{"formula": "Ta at the Σ5 (310)[001] symmetric tilt grain boundary in fcc Rh", "case": "one solute atom per 0.91 nm²", "xc": "RPBE", "remark": "the same calculation in r2SCAN missed its lab check", "segregation energy from a substitutional site in bulk Rh (negative if bound) (most stable site) [eV]": -0.20}